Simulation summary

Within r²SCAN, averaged at 300 K, over all directions, WMg3N4 [Pmn21, No. 31] is found to have a direction-averaged hole mass of 2.22 mₑ.

Within r²SCAN, averaged at 300 K, over all directions, CdMgO2 [P3m1, No. 156] is found to have a direction-averaged hole mass of 2.46 mₑ.

Within r²SCAN+rVV10, without spin-orbit coupling, averaged at 300 K, over all directions, tetragonal BaO2 [I4/mmm] is found to have a direction-averaged hole mass of 2.86 mₑ.

Within r²SCAN, averaged at 300 K, over all directions, InAuO2 [R-3m, No. 166] is found to have a direction-averaged hole mass of 0.66 mₑ.

Within r²SCAN+U+rVV10, without spin-orbit coupling, averaged at 300 K, over all directions, NiMgLa2O6 [R-3, No. 148] is found to have a direction-averaged hole mass of 2.75 mₑ.

ZnMg2O3 [I4/mmm, No. 139] was studied in r²SCAN, averaged at 300 K, over all directions, where its direction-averaged hole mass equals 0.88 mₑ.

Within r²SCAN+rVV10, averaged at 300 K, Ti3MgBa2O9 [P4/mmm, No. 123] is found to have a direction-averaged hole mass of 2.19 mₑ.

Within r²SCAN, averaged at 300 K, over all directions, CuMg2InS4 [I-42m] is found to have a direction-averaged hole mass of 2.23 mₑ.

Y2Te5O13 [P-1, No. 2] was studied in r²SCAN, averaged at 300 K, over all directions, where its direction-averaged hole mass equals 2.80 mₑ.

AlIn2N3 [Cmc21, No. 36] was studied in r²SCAN, averaged at 300 K, over all directions, where its direction-averaged hole mass equals 0.90 mₑ.

orthorhombic lanthanum scandate [Pnma, No. 62] was studied in r²SCAN+rVV10, averaged at 300 K, where its direction-averaged hole mass equals 2.38 mₑ.

BeCdO2 [I-42d, No. 122] was studied in r²SCAN+rVV10, averaged at 300 K, where its direction-averaged hole mass equals 2.74 mₑ.

TlBS2 [R-3m] was studied in r²SCAN, averaged at 300 K, over all directions, where its direction-averaged hole mass equals 2.44 mₑ.

Within r²SCAN, averaged at 300 K, over all directions, 2H-SiC [P63mc] is found to have a direction-averaged hole mass of 1.20 mₑ. When SiC (α, hexagonal, P63mc) is measured, the hole mass is 1 m_e.

Within r²SCAN, without spin-orbit coupling, averaged at 300 K, over all directions, Al2Ba3P4 [Pnma, No. 62] is found to have a direction-averaged hole mass of 1.44 mₑ.